Simulation summary

When an ordered monolayer of the thiol C6H6S (R-SH → RS* + ½ H2, R = phenyl) on bare TiC(100) surface (4.29 molecules per nm², 2 per cell) is calculated with rev-vdW-DF2 (remark: this kind of calculation missed its lab check; such tilts were far too large), the average angle between the molecular tails and the surface normal is 36 degrees. When a 5-atom Re cluster on the β-Si3N4(10-10) surface with NH2 and NH groups at 4.5 and 4.5 per nm², respectively (unreacted with the surface) is calculated with r2SCAN+rVV10 (remark: this method missed its lab check; may include a change of the surface itself; rests on an intact structure that is metastable against reacting with the surface), the ΔE(upright or heaped − flat-lying) is -2.92 eV. We ran CCSD(T)//ωB97X-D3(BJ) on the protonolysis reaction NbF5(g) + HBr(g) → NbBrF4(g) + HF(g) (remark: the same calculation in ωB97M-V missed its lab check on transition metals' reaction enthalpies) and found that its enthalpy of reaction at 298 K is 26.5 kJ/mol. We ran r2SCAN meta-GGA on an O atom (bonded to 3 In; 2.96 Å from the defect) at two interstitial H from a split H2 (charge 0; as one H on metal and a hydroxyl; the metals nearest to either H are In at 1.9 Å, In at 2.1 Å, In at 2.6 Å, In at 2.6 Å and In at 3.1 Å) in amorphous In2O3 (remark: such values missed their lab check; a learned potential made the glass; includes a lasting rearrangement of the glass; the sign means little, as η is near 1) and found that its ¹⁷O C_Q is -4.73 MHz and its quadrupolar asymmetry is 0.97.